Computed values

formula & symmetry & theory & free-carrier plasma frequency [eV] & RMS Fermi velocity [×10⁵ m/s] & ρ_0λ product [×10⁻¹⁶ Ω m²] & min. plasma freq. [eV] & highest plasma frequency ω_p in any direction [eV] & product of resistivity and electron mean free path along the most favourable axis [×10⁻¹⁶ Ω m²] \\
\hline
Ga2Ni3Mg & P6_3/mmc & DFT-r2SCAN & 5.37 & 6.35 & 11.1 & 4.00 & 5.93 & 9.26 \\